Calculated properties

## Si–N bond cleavage in Si(CH$_3$)(OH)$_2$-NHSiH$_3$ (SiCN cluster model) by HF with H$_3$PO$_4$ in aqueous solution, associative reaction path, 1 M etchant as a preformed complex, 3 added explicit waters
ωB97M-V/SMD//B3LYP-D4 results
remark: this method missed its lab check
free energy of the pre-reaction complex with respect to the isolated reactants at 25 °C: 15.8 kJ/mol
relative Gibbs energy of TS1 (Si-F bond forming and H transfer, 25 °C, separated reactants taken as zero): 35.2 kJ/mol
free energy of the adduct intermediate relative to the isolated reactants at 25 °C: -6.1 kJ/mol
free energy of the second transition state (Si–N bond breaking) relative to the isolated reactants at 25 °C: -3.0 kJ/mol
ΔG of the product complex vs. separated reactants (25 °C): -51.2 kJ/mol

## Si nitride Si-N scission by HF (SiF$_3$-NHSiH$_3$ cluster, aqueous phase), associative attack at 1 molar etchant, with 2 more water molecules included explicitly
DLPNO-CCSD(T)/CBS//B3LYP-D4 plus ωB97M-V/SMD solvation results
remark: this method missed its lab check
free energy of the pre-reaction complex with respect to the isolated reactants at 25 °C: 32.3 kJ/mol
relative Gibbs energy of TS1 (Si-F bond forming and H transfer, 25 °C, separated reactants taken as zero): 40.8 kJ/mol
G(first intermediate, adduct) − G(separated reactants) at 25 °C: 24.7 kJ/mol
second-intermediate free energy referenced to the free reactants (adduct, 25 °C): -20.5 kJ/mol
relative Gibbs energy of the third transition state (Si-O bond formation, 25 °C, separated reactants = 0): -11.0 kJ/mol
Gibbs energy ΔG at 25 °C of the third intermediate (an adduct) referenced to infinitely separated reactants: -41.7 kJ/mol

## aqueous-phase B–N bond cleavage of B(NH$_2$)$_2$–NHB(NH$_2$)$_2$ by the F⁻ anion (cluster model of boron nitride), associative attack at 1 molar etchant, with 3 more water molecules included explicitly
ωB97M-V/SMD//B3LYP-D4 results
remark: this method missed its lab check
free energy of the pre-reaction complex with respect to the isolated reactants at 25 °C: 34.0 kJ/mol
activation free energy from the separated reactants to the first transition state (B–F bond formation) at 25 °C: 100.2 kJ/mol
G(first intermediate, adduct) − G(separated reactants) at 25 °C: 82.5 kJ/mol
Gibbs free energy of the second transition state (H transfer) relative to the separated reactants at 25 °C: 104.1 kJ/mol
second-intermediate free energy referenced to the free reactants (adduct, 25 °C): 101.6 kJ/mol
free energy at 25 °C of the third activated complex (cleavage of the B-N bond) with the separated reactants taken as zero: 120.1 kJ/mol

## oxidation of the Ge–Ge bond in the germanium cluster model Ge(OH)F$_2$–GeH$_3$ by HO$_2$⁻ in aqueous solution, stepwise oxidative pathway, 1 M etchant, 3 added explicit waters
ωB97M-V/C-PCM//B3LYP-D4 results
remark: this method missed its lab check
free energy of the pre-reaction complex with respect to the isolated reactants at 25 °C: -24.1 kJ/mol
ΔG‡ of the first step (concerted Ge–O formation and Ge–Ge cleavage) measured from the separated reactants at 25 °C: 24.5 kJ/mol
G$_{INT}$ − ΣG(isolated reactants) at 25 °C for the bond-broken intermediate with the vacated site unoccupied: -56.3 kJ/mol
ΔG of the product complex vs. separated reactants (25 °C): -438.8 kJ/mol

## aqueous cleavage of the Sn-O bond of Sn(CH3)2(OH)-OSn(OH)2CH3 (a cluster model of a tin-oxo resist) by water, hydrolysis in pure water, 3 additional explicit water molecules
ωB97M-V/C-PCM//B3LYP-D4 results
remark: this method missed its lab check; includes the metal's uptake of water; the metal may hold too few waters; forms with a further bridge, which can be much lower, were left out
free energy of the pre-reaction complex with respect to the isolated reactants at 25 °C: -14.8 kJ/mol
ΔG of the product complex vs. separated reactants (25 °C): 0.6 kJ/mol

## Si–O bond cleavage in SiF$_3$-OPO(OH)$_2$ (a cluster model of phosphosilicate glass) by H$_3$PO$_4$ in aqueous solution, associative attack at 1 molar etchant, with 3 more water molecules included explicitly
ωB97M-V/C-PCM//B3LYP-D4 results
remark: this method missed its lab check
free energy of the pre-reaction complex with respect to the isolated reactants at 25 °C: -1.0 kJ/mol
activation free energy from the separated reactants to the first transition state (Si–O bond formation) at 25 °C: 6.5 kJ/mol
free energy of the adduct intermediate relative to the isolated reactants at 25 °C: -21.4 kJ/mol
Gibbs free energy of TS2 (Si–O bond cleavage with 2 H transfers) relative to the separated reactants at 25 °C: 9.1 kJ/mol
ΔG of the product complex vs. separated reactants (25 °C): -14.3 kJ/mol

## aqueous-phase reaction of HF plus HCl with the low-k SiCOH model cluster Si(CH$_3$)(OH)$_2$–OSi(OH)$_3$ that breaks the Si–O bond, associative reaction path, 1 M etchant as a preformed complex, 3 added explicit waters
PBE0-D3(BJ)/SMD//B3LYP-D4 results
remark: this method missed its lab check
free energy of the pre-reaction complex with respect to the isolated reactants at 25 °C: 4.2 kJ/mol
Gibbs activation energy ΔG‡ of TS1 measured from the separate reactants (2 H transfers with formation of the Si-F bond, 25 °C): 45.8 kJ/mol
G(first intermediate, adduct) − G(separated reactants) at 25 °C: 37.7 kJ/mol
Gibbs free energy of the second transition state (H transfer) relative to the separated reactants at 25 °C: 47.1 kJ/mol
second-intermediate free energy referenced to the free reactants (adduct, 25 °C): 44.1 kJ/mol
ΔG of the product complex vs. separated reactants (25 °C): -6.3 kJ/mol

## the aqueous cleavage of the Ga-N bond of Ga(OH)F(H2O)-NHGa(OH)2(H2O) (a cluster model of GaN) by HCl, 3 further explicit waters, etchant at 1 mol/L, its parts already together, a path on which the metal first binds the new group
r²SCAN-D4/SMD//B3LYP-D4 results
remark: this method missed its lab check; includes the metal's uptake of water; the metal may hold too few waters; forms with a further bridge, which can be much lower, were left out
free energy of the pre-reaction complex with respect to the isolated reactants at 25 °C: -40.7 kJ/mol
activation free energy from the separated reactants to the first transition state (Ga–Cl bond formation) at 25 °C: -11.2 kJ/mol
Gibbs free energy change from the separated reactants to the bond-intact intermediate bearing a new non-water ligand on the metal center at 25 °C: -44.3 kJ/mol
free energy of the second transition state (Ga–N bond breaking) relative to the isolated reactants at 25 °C: 10.8 kJ/mol
ΔG of the product complex vs. separated reactants (25 °C): -60.6 kJ/mol

## the aqueous oxidation of the Si-C bond of Si(OSiH3)2(OH)-CH3 (a cluster model of a low-k organosilicate) by H2SO5, 3 further explicit waters, etchant at 1 mol/L, its parts already together, multistep oxidation
LC-ωPBE-D3(BJ)/SMD//B3LYP-D4 results
remark: this method missed its lab check
free energy of the pre-reaction complex with respect to the isolated reactants at 25 °C: 17.7 kJ/mol
relative Gibbs energy of TS1 (Si-O bond forming and H transfer, 25 °C, separated reactants taken as zero): 79.9 kJ/mol
free energy of the adduct intermediate relative to the isolated reactants at 25 °C: 74.2 kJ/mol
Gibbs energy of the second transition state relative to the separated reactants (C-O forms, Si-C breaks, O-O breaks and 2 H transfers, 25 °C): 191.6 kJ/mol
ΔG of the product complex vs. separated reactants (25 °C): -322.4 kJ/mol

## Ge–O bond cleavage in Ge(OH)$_3$-OGe(OH)$_3$ (a cluster model of GeO$_2$) by OH⁻ in aqueous solution, associative attack at 1 molar etchant, with 4 more water molecules included explicitly
LC-ωPBE-D3(BJ)/SMD//B3LYP-D4 results
remark: this method missed its lab check
free energy of the pre-reaction complex with respect to the isolated reactants at 25 °C: -20.1 kJ/mol
relative Gibbs energy of TS1 (Ge-O bond forming and H transfer, 25 °C, separated reactants taken as zero): -7.0 kJ/mol
free energy of the adduct intermediate relative to the isolated reactants at 25 °C: -26.3 kJ/mol
free energy of the second transition state (Ge–O bond breaking) relative to the isolated reactants at 25 °C: 9.6 kJ/mol
ΔG of the product complex vs. separated reactants (25 °C): -20.3 kJ/mol

## the aqueous cleavage of the Si-O bond of Si-OH at a corner of the cube Si8O12, whose other corners bear H (a cluster model of SiO2) by OH⁻, 3 further explicit waters, etchant at 1 mol/L, associative path
ωB97M-V/C-PCM//B3LYP-D4 results
remark: this method missed its lab check
free energy of the pre-reaction complex with respect to the isolated reactants at 25 °C: -19.6 kJ/mol
relative Gibbs energy of TS1 (Si-O bond forming and H transfer, 25 °C, separated reactants taken as zero): 44.4 kJ/mol
free energy of the adduct intermediate relative to the isolated reactants at 25 °C: 4.3 kJ/mol
free-energy change from the separated reactants to the second transition state (Si–O bond scission accompanied by hydrogen transfer) at 25 °C: 43.2 kJ/mol
ΔG of the product complex vs. separated reactants (25 °C): -19.8 kJ/mol

## Sn–O bond cleavage in Sn(OH)$_3$-OSn(OH)$_3$ (a cluster model of SnO$_2$) by OH⁻ in aqueous solution, explicit solvation by 3 extra waters, 1 molar etchant, hydrolytic mechanism
ωB97M-V/SMD//B3LYP-D4 results
remark: this method missed its lab check; includes the metal's uptake of water; the metal may hold too few waters; forms with a further bridge, which can be much lower, were left out
free energy of the pre-reaction complex with respect to the isolated reactants at 25 °C: -154.2 kJ/mol
ΔG$_{TS}$ relative to the free reactants for Sn–O bond scission at 25 °C: -109.0 kJ/mol
ΔG of the product complex vs. separated reactants (25 °C): -109.3 kJ/mol

## aqueous cleavage of the Si-C bond of SiF3-CH=CH2 (a cluster model of a low-k film, as made or after a plasma) by F⁻, associative attack at 1 molar etchant, with 3 more water molecules included explicitly
r²SCAN-D4/SMD//B3LYP-D4 results
remark: this method missed its lab check
free energy of the pre-reaction complex with respect to the isolated reactants at 25 °C: 28.7 kJ/mol
G(first intermediate, adduct) − G(separated reactants) at 25 °C: -15.4 kJ/mol
ΔG‡(TS2) with respect to the separated reactants for Si–O bond formation at 25 °C: 7.7 kJ/mol
second-intermediate free energy referenced to the free reactants (adduct, 25 °C): 2.1 kJ/mol
free energy of transition state 3 relative to the isolated reactants, Si-C rupture and H transfer, 25 °C: 78.2 kJ/mol
ΔG of the product complex vs. separated reactants (25 °C): -113.7 kJ/mol

## Si–O bond cleavage in Si(OSiH$_3$)$_3$-OSiH$_3$ (SiO$_2$ cluster model) by two HF molecules in aqueous solution, associative reaction path, 1 M etchant as a preformed complex, 3 added explicit waters
PBE0-D3(BJ)/SMD//B3LYP-D4 results
remark: this method missed its lab check
free energy of the pre-reaction complex with respect to the isolated reactants at 25 °C: 33.5 kJ/mol
relative Gibbs energy of TS1 (Si-F bond forming and H transfer, 25 °C, separated reactants taken as zero): 75.5 kJ/mol
G(first intermediate, adduct) − G(separated reactants) at 25 °C: 67.2 kJ/mol
second-intermediate free energy referenced to the free reactants (adduct, 25 °C): 60.5 kJ/mol
Gibbs energy ΔG at 25 °C of the third intermediate (an adduct) referenced to infinitely separated reactants: 62.2 kJ/mol
free energy at 25 °C of the third activated complex (cleavage of the Si-O bond) with the separated reactants taken as zero: 64.2 kJ/mol

## aqueous-phase H$_2$O$_2$ oxidation of the Si(SiH$_3$)F$_2$-SiH$_3$ cluster model of Si at its Si-Si bond, 1 further explicit water, etchant at 1 mol/L, multistep oxidation
ωB97M-V/C-PCM//B3LYP-D4 results
remark: this method missed its lab check
free energy of the pre-reaction complex with respect to the isolated reactants at 25 °C: 24.1 kJ/mol
activation free energy from the separated reactants to the first transition state (Si–O bond formation) at 25 °C: 78.8 kJ/mol
G(first intermediate, adduct) − G(separated reactants) at 25 °C: 72.0 kJ/mol
Gibbs free energy of the second transition state (H transfer) relative to the separated reactants at 25 °C: 117.1 kJ/mol
second-intermediate free energy referenced to the free reactants (adduct, 25 °C): 87.0 kJ/mol
ΔG of the product complex vs. separated reactants (25 °C): -535.7 kJ/mol

## the aqueous cleavage of the Si-Si bond of SiH(SiH3)2-SiH3 (a cluster model of silicon) by HF2⁻, 4 further explicit waters, etchant at 1 mol/L, associative path
r²SCAN-D4/SMD//B3LYP-D4 results
remark: this method missed its lab check
free energy of the pre-reaction complex with respect to the isolated reactants at 25 °C: 24.5 kJ/mol
Gibbs activation energy ΔG‡ of TS1 measured from the separate reactants (2 H transfers with formation of the Si-F bond, 25 °C): 70.2 kJ/mol
free energy of the adduct intermediate relative to the isolated reactants at 25 °C: 63.3 kJ/mol
free energy of the second transition state (Si–Si bond breaking, 2 hydrogen transfers) with respect to the isolated reactants at 25 °C: 117.0 kJ/mol
ΔG of the product complex vs. separated reactants (25 °C): -31.5 kJ/mol

## reaction of HCl with GeH(SiH$_3$)$_2$–OH (model compound for SiGe) that cleaves the Ge–O linkage in aqueous solution, associative reaction path, 1 M etchant as a preformed complex, 3 added explicit waters
ωB97M-V/SMD//B3LYP-D4 results
remark: this method missed its lab check
free energy of the pre-reaction complex with respect to the isolated reactants at 25 °C: 8.1 kJ/mol
Gibbs activation energy ΔG‡ of TS1 measured from the separate reactants (2 H transfers with formation of the Ge-Cl bond, 25 °C): 15.8 kJ/mol
free energy of the adduct intermediate relative to the isolated reactants at 25 °C: -17.5 kJ/mol
ΔG of the product complex vs. separated reactants (25 °C): -17.0 kJ/mol

## the aqueous cleavage of the Si-O bond of SiF3-OTi(OH)3 (a cluster model of a silicate of Ti) by acid hydrolysis with H3O⁺, 3 further explicit waters, etchant at 1 mol/L, associative path
PBE0-D3(BJ)/SMD//B3LYP-D4 results
remark: this method missed its lab check; includes the metal's uptake of water; the metal may hold too few waters; forms with a further bridge, which can be much lower, were left out
free energy of the pre-reaction complex with respect to the isolated reactants at 25 °C: 8.1 kJ/mol
activation free energy from the separated reactants to the first transition state (Si–O bond formation) at 25 °C: 35.7 kJ/mol
G(first intermediate, adduct) − G(separated reactants) at 25 °C: 25.8 kJ/mol
Gibbs free energy of the second transition state (H transfer) relative to the separated reactants at 25 °C: 27.5 kJ/mol
second-intermediate free energy referenced to the free reactants (adduct, 25 °C): 23.2 kJ/mol
free energy at 25 °C of the third activated complex (cleavage of the Si-O bond) with the separated reactants taken as zero: 50.4 kJ/mol

## aqueous-phase hydrolysis of the Mo-O linkage by H$_3$O⁺ in the MoO$_2$(OH)-OMoO$_2$OH cluster representing MoO$_3$, without additional explicit water molecules, etchant 1 mol L⁻¹, hydrolysis route
r²SCAN-D4/SMD//B3LYP-D4 results
remark: this method missed its lab check; includes the metal's uptake of water; the metal may hold too few waters; with so few waters the separated reactants lie too high, so the etchant seems too reactive; forms with a further bridge, which can be much lower, were left out
free energy of the pre-reaction complex with respect to the isolated reactants at 25 °C: -1.7 kJ/mol
ΔG of the product complex vs. separated reactants (25 °C): 47.0 kJ/mol

## aqueous oxidation of the Si-Si bond of Si(OH)3-SiH2CH3 (a cluster model of carbon-doped silicon) by HO2⁻, stepwise oxidative pathway, 1 M etchant, 3 added explicit waters
LC-ωPBE-D3(BJ)/SMD//B3LYP-D4 results
remark: this method missed its lab check
free energy of the pre-reaction complex with respect to the isolated reactants at 25 °C: -10.0 kJ/mol
activation free energy from the separated reactants to the first transition state (Si–O bond formation) at 25 °C: 36.0 kJ/mol
free energy of the adduct intermediate relative to the isolated reactants at 25 °C: 15.0 kJ/mol
Gibbs energy at 25 °C of the second activated complex (formation of Si–O, scission of Si–Si and O–O, transfer of hydrogen) taking the separated reactants as zero: 53.5 kJ/mol
ΔG of the product complex vs. separated reactants (25 °C): -558.6 kJ/mol

## aqueous reaction Si(OH)F$_2$-OH + HF$_2$⁻ (Si–O bond scission), associative attack at 1 molar etchant, with 3 more water molecules included explicitly
r²SCAN-D4/SMD//B3LYP-D4 results
remark: this method missed its lab check
free energy of the pre-reaction complex with respect to the isolated reactants at 25 °C: -8.7 kJ/mol
ΔG(TS2, 2 H transfers) vs. separated reactants at 25 °C: 7.2 kJ/mol
second-intermediate free energy referenced to the free reactants (adduct, 25 °C): 1.3 kJ/mol
Gibbs energy ΔG at 25 °C of the third intermediate (an adduct) referenced to infinitely separated reactants: 1.6 kJ/mol

## aqueous Si-Si bond cleavage of Si(OH)F-Si by OH⁻ plus N(CH$_3$)$_4$⁺, ten-atom silicon cage capped with H, edge site, as on the (100) face (cluster model), associative reaction path, 1 M etchant as a preformed complex, 3 added explicit waters
r²SCAN-D4/SMD//B3LYP-D4 results
remark: this method missed its lab check
free energy of the pre-reaction complex with respect to the isolated reactants at 25 °C: -35.4 kJ/mol
Gibbs activation energy ΔG‡ of TS1 measured from the separate reactants (2 H transfers with formation of the Si-O bond, 25 °C): 17.2 kJ/mol
G(first intermediate, adduct) − G(separated reactants) at 25 °C: -21.6 kJ/mol
Gibbs energy change from the separated reactants to transition state 2 (Si–Si bond scission) at 25 °C: -25.5 kJ/mol
relative free energy of the bond-cleaved second intermediate bearing a new group on its center (25 °C, sum of isolated reactants set to zero): -49.8 kJ/mol
free energy of the H-transfer transition state TS3 relative to the isolated reactants at 25 °C: -46.9 kJ/mol

## reaction in which HF$_2$⁻, accompanied by NH$_4$⁺, splits the Si–N bond of the silicon nitride model fragment Si(NHSiH$_3$)(OH)$_2$-NHSiH$_3$ in an aqueous medium, associative reaction path, 1 M etchant as a preformed complex, 3 added explicit waters
ωB97M-V/SMD//B3LYP-D4 results
remark: this method missed its lab check
free energy of the pre-reaction complex with respect to the isolated reactants at 25 °C: 17.1 kJ/mol
activation free energy from the separated reactants to the first transition state (Si–F bond formation) at 25 °C: 48.8 kJ/mol
G(first intermediate, adduct) − G(separated reactants) at 25 °C: 34.1 kJ/mol
Gibbs free energy of the second transition state (H transfer) relative to the separated reactants at 25 °C: 45.0 kJ/mol
second-intermediate free energy referenced to the free reactants (adduct, 25 °C): -1.4 kJ/mol
free energy at 25 °C of the third activated complex (cleavage of the Si-N bond) with the separated reactants taken as zero: 7.1 kJ/mol

## Si–Si bond cleavage in SiF$_3$-Si(SiH$_3$)(GeH$_3$)$_2$ (SiGe cluster model) by H2O in aqueous solution, model with 3 extra explicit waters, reacting associatively in pure water
LC-ωPBE-D3(BJ)/SMD//B3LYP-D4 results
remark: this method missed its lab check
free energy of the pre-reaction complex with respect to the isolated reactants at 25 °C: 26.9 kJ/mol
relative Gibbs energy of TS1 (Si-O bond forming and H transfer, 25 °C, separated reactants taken as zero): 58.7 kJ/mol
free energy of the adduct intermediate relative to the isolated reactants at 25 °C: 5.8 kJ/mol
free energy of the second transition state (Si–Si bond breaking, 2 hydrogen transfers) with respect to the isolated reactants at 25 °C: 91.8 kJ/mol
ΔG of the product complex vs. separated reactants (25 °C): -67.2 kJ/mol

## SiGe cluster model SiH(GeH$_3$)$_2$-H undergoing Si-H oxidation by aqueous ClO⁻, stepwise oxidative pathway, 1 M etchant, 3 added explicit waters
ωB97M-V/C-PCM//B3LYP-D4 results
remark: this method missed its lab check
free energy of the pre-reaction complex with respect to the isolated reactants at 25 °C: 44.1 kJ/mol
activation free energy from the separated reactants to the first transition state (Si–O bond formation) at 25 °C: 42.7 kJ/mol
free energy of the adduct intermediate relative to the isolated reactants at 25 °C: 35.9 kJ/mol
Gibbs energy of the second transition state relative to the separated reactants, H–O forms, Si–H breaks and O–Cl breaks, 25 °C: 90.4 kJ/mol
ΔG of the product complex vs. separated reactants (25 °C): -370.5 kJ/mol

## cleavage of the Si–C bond in SiF$_3$-CH$_2$CH$_2$SiH$_3$ (model cluster for SiC or SiCO) by aqueous HF$_2$⁻, associative attack at 1 molar etchant, with 3 more water molecules included explicitly
LC-ωPBE-D3(BJ)/SMD//B3LYP-D4 results
remark: this method missed its lab check
free energy of the pre-reaction complex with respect to the isolated reactants at 25 °C: 36.9 kJ/mol
activation free energy from the separated reactants to the first transition state (Si–F bond formation) at 25 °C: 37.9 kJ/mol
G(first intermediate, adduct) − G(separated reactants) at 25 °C: 8.6 kJ/mol
free energy of the second transition state (Si–F bond formation and hydrogen transfer) with respect to the isolated reactants at 25 °C: 44.2 kJ/mol
second-intermediate free energy referenced to the free reactants (adduct, 25 °C): 37.3 kJ/mol
free energy of transition state 3 relative to the isolated reactants, Si-C rupture and H transfer, 25 °C: 116.1 kJ/mol

## aqueous cleavage of the Si-P bond of Si(OH)3-PH2 (a cluster model of phosphorus-doped silicon) by F⁻, associative attack at 1 molar etchant, with 3 more water molecules included explicitly
PBE0-D3(BJ)/SMD//B3LYP-D4 results
remark: this method missed its lab check
free energy of the pre-reaction complex with respect to the isolated reactants at 25 °C: 7.0 kJ/mol
activation free energy from the separated reactants to the first transition state (Si–F bond formation) at 25 °C: 40.5 kJ/mol
G(first intermediate, adduct) − G(separated reactants) at 25 °C: 30.7 kJ/mol
free energy of the second transition state (Si–P bond breaking) relative to the isolated reactants at 25 °C: 34.6 kJ/mol
relative free energy of the bond-cleaved second intermediate bearing a new group on its center (25 °C, sum of isolated reactants set to zero): 5.3 kJ/mol
free energy of the H-transfer transition state TS3 relative to the isolated reactants at 25 °C: 8.9 kJ/mol

## the aqueous oxidation of the Ge-Si bond of Ge(SiH3)3-SiH3 (a cluster model of SiGe) by H2O2 with HCl, 3 further explicit waters, etchant at 1 mol/L, its parts already together, one-step oxidation
PBE0-D3(BJ)/SMD//B3LYP-D4 results
remark: this method missed its lab check
free energy of the pre-reaction complex with respect to the isolated reactants at 25 °C: 33.3 kJ/mol
ΔG‡ relative to separated reactants for Ge-O bond formation, Si-O bond formation, Ge-Si bond breaking, O-O bond breaking and H transfer, 25 °C: 121.1 kJ/mol
ΔG of the product complex vs. separated reactants (25 °C): -384.5 kJ/mol

## aqueous Si(OH)F$_2$-OSiH$_3$ + H$_3$PO$_4$ + H$_3$O⁺ reaction (Si–O cleavage, SiO$_2$ cluster model), associative reaction path, 1 M etchant as a preformed complex, 3 added explicit waters
PBE0-D3(BJ)/SMD//B3LYP-D4 results
remark: this method missed its lab check
free energy of the pre-reaction complex with respect to the isolated reactants at 25 °C: 23.6 kJ/mol
activation free energy from the separated reactants to the first transition state (Si–O bond formation) at 25 °C: 46.5 kJ/mol
G(first intermediate, adduct) − G(separated reactants) at 25 °C: 36.1 kJ/mol
Gibbs free energy of the second transition state (H transfer) relative to the separated reactants at 25 °C: 60.9 kJ/mol
second-intermediate free energy referenced to the free reactants (adduct, 25 °C): 59.1 kJ/mol
free energy at 25 °C of the third activated complex (cleavage of the Si-O bond) with the separated reactants taken as zero: 63.5 kJ/mol

## aqueous cleavage of the Si-Si bond of Si(OH)$_2$-Si on an edge of a ten-atom silicon cage capped with H, as on a (100) face (a cluster model of silicon), by HF with H$_3$O⁺, associative reaction path, 1 M etchant as a preformed complex, 3 added explicit waters
ωB97M-V/SMD//B3LYP-D4 results
remark: this method missed its lab check
free energy of the pre-reaction complex with respect to the isolated reactants at 25 °C: 25.1 kJ/mol
Gibbs activation energy ΔG‡ of TS1 measured from the separate reactants (2 H transfers with formation of the Si-F bond, 25 °C): 76.6 kJ/mol
free energy of the adduct intermediate relative to the isolated reactants at 25 °C: 63.9 kJ/mol
free energy of the second transition state (Si–Si bond breaking, 3 hydrogen transfers) with respect to the isolated reactants at 25 °C: 80.5 kJ/mol
ΔG of the product complex vs. separated reactants (25 °C): -86.0 kJ/mol

## H$_2$O$_2$/F⁻ oxidation of the Si-Si bond in the silicon cluster model Si(SiH$_3$)$_2$F-SiH$_3$, in water, 3 additional explicit water molecules, 1 M preassociated etchant, stepwise oxidation
PBE0-D3(BJ)/SMD//B3LYP-D4 results
remark: this method missed its lab check
free energy of the pre-reaction complex with respect to the isolated reactants at 25 °C: 8.3 kJ/mol
relative Gibbs energy of TS1 (Si-O bond forming and H transfer, 25 °C, separated reactants taken as zero): 30.0 kJ/mol
free energy of the adduct intermediate relative to the isolated reactants at 25 °C: 27.1 kJ/mol
ΔG(isolated reactants → TS2) at 25 °C (Si-O formation, Si-Si and O-O cleavage and 2 H transfers in TS2): 35.6 kJ/mol
ΔG of the product complex vs. separated reactants (25 °C): -490.9 kJ/mol

## reaction Si(OH)$_3$-H + HF$_2$⁻ in water with NH$_4$⁺, breaking the Si-H bond, associative reaction path, 1 M etchant as a preformed complex, 3 added explicit waters
ωB97M-V/SMD//B3LYP-D4 results
remark: this method missed its lab check
free energy of the pre-reaction complex with respect to the isolated reactants at 25 °C: 8.0 kJ/mol
activation free energy from the separated reactants to the first transition state (Si–F bond formation) at 25 °C: 52.6 kJ/mol
free energy of the adduct intermediate relative to the isolated reactants at 25 °C: 26.8 kJ/mol
free energy of the Si–H cleavage/H-transfer transition state TS2 at 25 °C relative to the reactants at infinite separation: 60.9 kJ/mol
ΔG of the product complex vs. separated reactants (25 °C): -82.4 kJ/mol